First-principles data

β-lead(IV) oxide (-3% uniaxial strain along [001]) was studied in PBE, where its total energy per atom referenced to zero strain equals 6.994 meV/atom and its uniaxial stress (+ tensile, − compressive) equals -5.063 GPa. Within MACE-MPA-0 (machine-learned potential), Li₂AgBi in Cmcm is found to have a lowest zone-centre optic mode frequency (negative when imaginary) of 16.99 cm⁻¹. CaHgGeSe₃ in P6̄ was studied in r2SCAN, where its lowest zone-centre optic mode frequency (negative when imaginary) equals 35.23 cm⁻¹. MgBNi₃ in Pm3̄m was studied in vdW-DF2, where its DOS within ~0.2 eV of E_F equals 0.776 states/eV per atom. Within PBE0@PBE, Ge₂Si₃ in Cm (-2% biaxial strain in the (010) plane) is found to have a calculated smallest valence-to-conduction band gap at the same k-point of 1.957 eV. Within PBEsol, Ga₃AlO₆ in Cm is found to have an electron effective mass of 0.27 m₀. PbCdSe₂ in P6̄m2 was studied in PBE+D3(BJ) (remark: doubtful), where its DOS within ~0.2 eV of E_F equals 0.039 states/eV per atom. A 2D sheet of titanium(IV) selenide (+2% biaxial strain in its plane) was studied in GFN1-xTB (tight binding), where its total energy per atom referenced to zero strain equals 3.344 meV/atom and its average in-plane stress σ_2D (+ tensile, − compressive) equals 0.773 N/m.